tetragonal Ta3Mo2Cr3N4 in No. 99, neutral vacant Mo site (Va_Mo) (site 1 of 2), 48 atoms per supercell / DFT-PBEsol / mean density of states in a window of roughly ±0.4 eV centred on EF: 0.474 states/eV per atom / spin polarization ratio near the Fermi energy: 9.94 % / cell spin magnetic moment: 6.866 μB / largest local spin magnetic moment μ_spin: 1.807 μB
orthorhombic ScAgGa in No. 71 / SevenNet-0 (machine-learned potential) (remark: without LO-TO splitting) / maximum zone-center phonon frequency (no LO-TO splitting): 223 cm⁻¹
monoclinic Pb4SnSe5 in No. 12, (100) facet, d_slab = 18.6 Å / DFT-PBEsol / calculated min. direct gap: 0.281 eV
tetragonal SrMgZn in No. 129, (001) facet, d_slab = 8.0 Å / DFT (r2SCAN) (remark: doubtful) / mean density of states in a window of roughly ±0.2 eV centred on EF: 0.794 states/eV per atom